Task: estimate the PBE result for CoNiCu (space group I4mm).
Answer: lowest optical phonon at the zone centre (negative if imaginary) 153.3 cm⁻¹

Task: estimate the r2SCAN+D3(BJ) result for a 2D sheet of WSeTe (space group Pm) (2 layers).
Answer: electron affinity 3.70 eV

Task: estimate the PBEsol result for RbAgB2F8 (space group Amm2).
Answer: mean electronic relative permittivity 1.937 and long-wavelength refractive index (mean over directions) 1.392

Q: What does PBE give for MgCd2Se3(10-10) (space group P6_3mc) (3.8 Å film)?
A: The mean distance to the nearest neighbour is 2.567 Å, the distance between the film's outermost nuclei is 2.035 Å and the shortest distance between two atoms is 2.527 Å.

Task: estimate the r²SCAN result for ordered In0.5Al0.25Ga0.25As0.75Sb0.25 (space group Pm) (remark: doubtful: it includes the strain energy of another functional's geometry).
Answer: energy of formation -0.36 eV/atom

Q: What does PBEsol give for ordered ZrAs0.25P1.75 (space group Pm)?
A: The density is 5.474 g/cm³, the mean distance to the nearest neighbour is 2.594 Å, the lattice constant a is 6.473 Å, the lattice constant b is 3.504 Å, the lattice constant c is 8.783 Å and the β of the conventional cell is 90.29 °.

Task: estimate the r²SCAN result for Na3CuI4 (space group P-43m).
Answer: energy of formation -1.19 eV/atom

Q: What does PET-OMAD-S (machine-learned potential) give for a neutral Hf vacancy (next to 2 C and 4 N) in Hf2CN (space group P4/mmm) (32-atom cell, from the pure elements)?
A: The defect formation energy is 4.68 eV.

Task: estimate the r²SCAN result for V_{P} (q = 0) in FePI (space group Pmn2_1) (24-atom cell, from the pure elements) (remark: doubtful: it includes the strain energy of another functional's geometry).
Answer: defect formation energy 2.07 eV

Task: estimate the r²SCAN result for a sheet of 3R-MoSe2 (space group R3m) (3 layers).
Answer: mean electron mass 0.66 m_e

Q: What does HSE06 give for trimagnesium diphosphide(11-20) (space group P-3m1) (12.4 Å film)?
A: The calculated smallest direct gap is 1.621 eV.
Experiment gives bulk Mg3P2 (Ia-3) a band gap of 1.6 eV (approximate value).

Task: estimate the HSE06@PBE result for AlAsO4 (space group I-4).
Answer: calculated band gap 6.10 eV

Task: estimate the PBEsol result for MnCo2 (space group P-3m1).
Answer: density of states at the Fermi level 1.558 states/eV per atom and mean Fermi velocity 2.901 10⁵ m/s

Q: What does PBE+U give for zircon-type bismuth orthovanadate(110) (5.2 Å film)?
A: The surface energy is 0.44 J/m2.

Task: estimate the r²SCAN result for Y2Sc3AlN6 (space group C2/m).
Answer: energy of formation -1.85 eV/atom

Q: What does PBEsol give for 2H-zinc(II) sulfide(11-20) (3.8 Å film)?
A: The mean distance to the nearest neighbour is 2.238 Å, the distance between the film's outermost nuclei is 2.174 Å and the shortest distance between two atoms is 2.238 Å.

Task: estimate the LAK result for Li4Sc2BiSbS8 (space group P-1) (remark: doubtful: it includes the strain energy of another functional's geometry).
Answer: energy of formation -1.38 eV/atom

Q: What does PBEsol give for a neutral Si vacancy in ScInSi2O7 (space group C2) (33-atom cell)?
A: The net spin moment of the cell is 4 μB and the largest spin moment on one atom is 0.730 μB.

Q: What does r²SCAN give for a 2D sheet of ordered GaSe0.5S0.5?
A: The calculated band gap is 2.50 eV.

Q: What does PBEsol give for HgSiN2 (space group R3m) (remark: doubtful: the average over energy may be far from the value at the Fermi level itself, and can even change the other way)?
A: The density of states within about 0.4 eV of the Fermi level is 0.096 states/eV per atom.

Task: estimate the PBE result for a neutral Mn interstitial in Mn5O8 (space group C2/m) (26-atom cell, Mn-rich).
Answer: defect formation energy 1.32 eV

Task: estimate the HSE06@PBE result for a 2D sheet of ordered In0.5Ga0.5Se (space group P6_3mc) (1 layer) (remark: doubtful).
Answer: electron affinity 4.15 eV

Q: What does PBE give for V_{Zr} (q = 0) (site 4 of 4) in Zr8CN7 (space group P-1) (32-atom cell)?
A: The density of states within about 0.4 eV of the Fermi level is 0.275 states/eV per atom.

Task: estimate the PBEsol result for Se_{Sb} (q = 0) in SnBiSbSe4 (space group R3m) (28-atom cell, from the pure elements) (remark: doubtful: it includes the strain energy of another functional's geometry).
Answer: defect formation energy 1.28 eV

Q: What does PBE give for a 2D sheet of CdCoBr4 (remark: doubtful)?
A: The calculated band gap is 0.45 eV.

Task: estimate the MACE-MPA-0 (machine-learned potential) result for Cd_{Al} in NbWAlC (space group P6_3mc) (1 in 8).
Answer: substitution energy 1.15 eV

Task: estimate the LDA result for ordered InP0.5As0.5(11-20) (space group R3m) (4.3 Å film).
Answer: ionization energy 5.38 eV

Q: What does PBE+D3(BJ) give for a 2D sheet of Bi2InSbTe6 (space group Pm) (1 layer)?
A: The energy of formation is -0.11 eV/atom.

Task: estimate the PBEsol result for B_{C} (site 1 of 3) in Ge2Si3C3Sn2 (space group P3m1) (1 in 9).
Answer: lattice constant a 3.583 Å, lattice constant c 15.01 Å, mean distance from the doped site to its nearest neighbour 1.940 Å and change in volume per atom 0.540 %

Task: estimate the vdW-DF-C09 result for a neutral O vacancy (site 1 of 4) in HfNbTi2O8 (space group Cmm2) (24-atom cell, from the pure elements) (remark: doubtful: it includes the strain energy of another functional's geometry).
Answer: defect formation energy 6.89 eV

Q: What does r²SCAN give for Ti4CN(100) (space group I-4m2) (6.2 Å film)?
A: The density of states within about 0.2 eV of the Fermi level is 0.622 states/eV per atom.

Q: What does PBE+D4 give for a 2D sheet of ordered Mg0.25Cd0.75I2?
A: The ionization energy is 6.41 eV.